With r2SCAN+rVV10, we obtain for Cu3TiTe4 in P-43m (remark: metallic, and in good metals electrons carry most of the heat) a bulk-to-shear modulus ratio of 2.31, a longitudinal sound velocity of 2.99 km/s, a transverse sound velocity of 1.56 km/s, a Debye sound velocity v_D of 1.75 km/s, a Debye temperature (Θ_D) of 178 K and a minimum lattice contribution to the thermal conductivity of 0.40 W m-1 K-1.
With r2SCAN+rVV10, we obtain for Bi2Y in Pnma, orthorhombic an Y 4d PDOS per atom integrated over occupied states of 2.1, a Bi 6s PDOS per atom integrated over occupied states of 1.7, a barycentre of the filled part of the Bi 6s band referenced to the Fermi energy of -10.72 eV, a Bi 6p PDOS per atom integrated over occupied states of 3.4 and a barycentre of the filled part of the Bi 6p band referenced to the Fermi energy of -2.39 eV.
Calculations on Pt2YSr in P4/mmm, tetragonal with r2SCAN meta-GGA yield an average Sr Bader charge of 1.34 e, an average Y Bader charge of 1.76 e and an average Pt Bader charge of -1.55 e.
Calculations on Bi4SnSr2 in I4/mmm, tetragonal with r2SCAN+rVV10 yield a Sn 5s PDOS per atom integrated over occupied states of 1.8, a barycentre of the filled part of the Sn 5s band referenced to the Fermi energy of -6.90 eV, a Sn 5p PDOS per atom integrated over occupied states of 2.6, a barycentre of the filled part of the Sn 5p band referenced to the Fermi energy of -2.51 eV, a Bi 6s PDOS per atom integrated over occupied states of 1.9 and a barycentre of the filled part of the Bi 6s band referenced to the Fermi energy of -10.83 eV.
Calculations on V5Ge in Cmmm with r2SCAN meta-GGA yield a distance between nearest vanadium atoms of 2.53 angstrom and a first-neighbor distance r(V–Ge) of 2.61 angstrom.
Calculations on Hf6AlP2 in P-62m with r2SCAN meta-GGA yield a total DOS at the Fermi energy calculated with SOC of 0.23 per eV per atom and a cohesive energy with SOC of 5.94 eV per atom.
With r2SCAN meta-GGA, we obtain for Al3Cu2La2 in C2/m, monoclinic a resistivity × MFP, worst axis of 24.0 ×10⁻¹⁶ Ω m².
With r2SCAN meta-GGA, we obtain for CaLaMgTaO6 in Pc an O 2p PDOS per atom integrated over occupied states of 5.0 and an O 2p-band center vs. VBM (occupied states) of -1.66 eV.
With r2SCAN meta-GGA, we obtain for Sc4ON3 in Pm-3m an unscreened plasma energy of the conduction electrons of 4.51 eV, a lowest plasmon excitation energy of 1.82 eV, a width of the transparent region above the plasmon frequency of 0.78 eV, a solar absorptance at zero transmittance of 51 %, a visible transmittance T_vis at a film thickness of 10 nm of 93 % and an avg. Im ε_inter for λ from 800 to 2500 nm of 3.2.
Calculations on InCa8 in I4/mmm, tetragonal with r2SCAN meta-GGA yield a R at λ = 450 nm of 52 %, a R at λ = 550 nm of 69 %, a R at λ = 633 nm of 72 % and a R at λ = 650 nm of 73 %.
Calculations on C4H20MnN4Te2 in C2/c with r2SCAN+rVV10 yield a maximum spin moment within an atomic sphere of 4.23 μ_B, an average spin splitting within 1 eV below the valence band maximum of 0.016 eV, a splitting between spin-up and spin-down bands averaged over the bottom 1 eV of empty states of 0.017 eV and a relative energy of the lowest-lying non-altermagnetic spin structure (lowest altermagnet taken as zero) of -0.1 meV per magnetic atom.
With r2SCAN meta-GGA, we obtain for IrCdSr3O6 in R-3c, rhombohedral a modulus of rigidity of 46.7 GPa, a Young modulus of 124 GPa, a ν of 0.32, a crystallographic density D_x of 7.04 g/cm^3, a bulk modulus (K) of 115 GPa and an A^U of 0.29.